Computed values

1. Ta2O5 (Pmmn): PBE effective mass of electrons 0.48 m_e
2. Ti3Zr2HfN6 (Cm), +3% biaxial strain in the (001) plane: optB88-vdW electronic DOS in a window of about ±0.4 eV centered on the Fermi energy 0.415 states/eV per atom